Computed values

formula	system	method	remark	result
otherwise adsorbate-free Si(001)(2×1)	band of the Si-H stretch of SiH bonded to three Si (one mode per cell) at the reacting site before the step Br* + H* → HBr(g) (at the two atoms of one dimer (Si-Br and Si-H)), supercell cross-section 2.4 nm²	DFT-PBEsol	not checked against measurements	IR intensity per cell with the field normal to the surface 8.5 km/mol
NH2/NH-terminated β-Si3N4(0001) (6.0 NH2 nm⁻², 6.0 NH nm⁻²)	band of the Ru-N stretch of NH bonded to Ru and Si (mixed with the skeletal bend at Si bonded to four N; one mode per cell) at the reacting site after the step N-H* + Ru(EtCp)(dmpd) → N-Ru(EtCp)* + Hdmpd (dmpd = 2,4-dimethylpentadienyl), supercell cross-section 1.5 nm²	DFT-PBEsol	not checked against measurements; the product may have lower forms; less sure, as it couples to atoms that were held; rough, from few k-points	total in-plane IR intensity per cell (both components added) 10 km/mol